DFT (LDA) run on Ga₃SbSe₆, two-dimensional crystal (remark: doubtful) finished: electron work function = 4.40 eV
DFT-r2SCAN run on ZrTiSe4, sheet finished: electron work function = 5.43 eV
revPBE run on WMo3S12, sheet finished: electron work function = 5.12 eV
RPBE+SOC run on Zr₃Se₄Te₂, two-dimensional crystal, same cell size and shape as Pt₃Se₄Te₂ (remark: doubtful) finished: electron work function = 5.08 eV
DFT-PBEsol run on HfSnS2Se2, sheet (remark: doubtful) finished: electron work function = 5.84 eV
DFT-PBEsol run on MnFeP₂Te₆, two-dimensional crystal finished: electron work function = 4.49 eV
DFT-r2SCAN run on NbS2, sheet finished: electron work function = 6.21 eV
DFT-PBEsol run on TiNI, sheet, +4% uniaxial strain along a shortest lattice vector finished: electron work function = 5.63 eV
DFT (LDA) run on NbWS2Se2, sheet, -0.75% biaxial strain in its plane (remark: doubtful) finished: electron work function = 5.58 eV
DFT-PBE run on Si, sheet finished: electron work function = 4.60 eV
DFT-PBEsol run on WZrS4, sheet, +1% uniaxial strain in its plane, at right angles to a shortest lattice vector, other dimensions held finished: electron work function = 6.10 eV
DFT (LDA) run on MoReS4, sheet, -0.75% biaxial strain in its plane finished: electron work function = 4.61 eV
DFT-HSE06 run on SnSeTe, two-dimensional crystal, same cell size and shape as MoSeTe (remark: doubtful: this k-mesh is coarse for a metal) finished: electron work function = 5.90 eV
DFT (LDA) run on antimony, two-dimensional crystal (remark: doubtful) finished: electron work function = 4.03 eV
DFT-HSE06 run on WHfSTe₃, two-dimensional crystal (remark: doubtful: this k-mesh is coarse for a metal) finished: electron work function = 5.00 eV
DFT-PBE run on La₂CNIBr, two-dimensional crystal (remark: doubtful) finished: electron work function = 4.90 eV
rev-vdW-DF2 run on SnBi₂Se₄, two-dimensional crystal (remark: doubtful) finished: electron work function = 5.12 eV
DFT-PBEsol run on HfPtSe₂Te₂, two-dimensional crystal (remark: doubtful) finished: electron work function = 5.02 eV
PBE+SOC run on MoReS2Se2, sheet, +0.5% biaxial strain in its plane (remark: doubtful) finished: electron work function = 4.71 eV
DFT-PBE run on Ti4S4Te3Se, sheet, +4.8% biaxial strain in its plane finished: electron work function = 4.80 eV
DFT-PBE run on V₂MoReS₈, two-dimensional crystal, uniaxial strain ε_yy = +1.5%, y in-plane and ⊥ shortest lattice vector finished: electron work function = 5.79 eV
DFT-r2SCAN run on WSnSe₄, two-dimensional crystal finished: electron work function = 5.24 eV
optB88-vdW run on ordered Hf₀.₅Ti₀.₅Se₂, two-dimensional crystal (remark: doubtful) finished: electron work function = 5.56 eV
DFT-PBEsol run on TiSSe, sheet (remark: doubtful) finished: electron work function = 5.44 eV